DFT results

| Crystal | Symmetry | Case | Theory | Remark | Magnetic moment [μB per atom] |
|---|---|---|---|---|---|
| rhombohedral VMgN₂ | R3̄m | - | HISS | - | 0.25 |
| tetragonal Co₈Fe | I4/mmm | - | vdW-DF-cx+SOC | - | 1.70 |
| Hf2FeCu | P4/mmm | (110) surface, 6.6 Å film | DFT-r2SCAN | - | 0.17 |
| (110) tetragonal ZnCrZr₂ surface | P4/mmm | 6.9 Å thin film | DFT-PBEsol | - | 0.27 |
| (100) tetragonal NiIr₂Fe surface | I4̄m2 | 7.3 Å thin film | DFT-r2SCAN | - | 1.05 |
| VHfO₄ | - | film with its surfaces parallel to the (001) planes, approximately 10 Å in thickness, {110}-oriented in the parent tetragonal frame, selenium in place of the outermost oxygen | DFT (LDA) | doubtful: the k-mesh, or the interpolation on it, may be too coarse | 0.23 |
| U2Ni3Al | P63/mmc | - | DFT-HSE06 | - | 0.66 |
| (001) tetragonal VMg₄O₅ surface | I4/m | 8.5 Å thin film | DFT-r2SCAN | not the ground state | 0.30 |